MgPb₂Hg₂Te₅ (Imm2, No. 44) by GGA-PBEsol -> calculated band gap 0.5 eV
C₁₄H₁₄NiO₁₆ (P-1, No. 2) by r²SCAN+rVV10 (remark: doubtful) -> hole mass (harmonic mean over directions) 8.125 m_e